* SiH(CH3)3* → SiH(CH3)2* + CH3* on Ni(111): optB88-vdW//rev-vdW-DF2 (remark: not checked against measurements) reaction energy E_rxn, non-interacting separate adsorbates -0.81 eV
* fluorosilicate glass (SiOF) with 7% F (modelled as Si36F8O68), reaction Si-F + HCl → Si-Cl + HF of one molecule with one Si-F bond, at one 1.58 Å bond picked for a low transition state, with the attacked Si bonded to F at 1.58, O at 1.61, O at 1.61 and O at 1.61 Å, and the leaving F to 1 Si: r2SCAN on r2SCAN+rVV10 geometries (remark: the same calculation in r2SCAN+rVV10 missed its lab check on reaction energies; the glass is a bond-switching model) reaction energy ΔE (from the isolated molecule and bare glass, byproduct released as gas, negative if favorable) 0.57 eV
* Re(0001) with 3.8×10¹⁴ F/cm² on its terrace, etch step *ReF2 + *F → ReF3(g) (the Re is an adatom, and takes F from the terrace), periodic surface cell, 1.05 nm² in area: RPBE//r2SCAN+rVV10 (remark: not checked against measurements; the open-shell product is less sure) ΔEr for forming the separated products 3.58 eV
* H-covered Al0.25Ga0.75N(0001), reaction H* + H* → H2(g) (recombinative desorption) at two neighbouring top atoms (Ga-H and Ga-H), H on three top atoms in four, 1.04 nm² cell: ωB97M-V//r2SCAN+rVV10 (remark: not checked against measurements; one random arrangement of the alloy) ΔE to the non-interacting products (reaction energy) 2.70 eV, reaction energy ΔE before by-product desorption, products adsorbed 2.42 eV, energy cost of desorbing the gaseous product from the surface 0.28 eV